Computed values

AgPbF3 [R3c] was studied in DFT-r2SCAN, where its E_form equals -2.0 eV atom⁻¹. RbSeO2F [Ama2] (ISPIN = 1) was studied in DFT-r2SCAN, where its average volume per atom equals 20 A^3/atom. Li15Ca5LaF28 [P4mm] was studied in DFT-r2SCAN, where its magnetization M equals 0.0 μB/atom. Within r2SCAN+rVV10, HgB2S4 [P-1] is found to have a magnetization M of 0.0 μB/atom.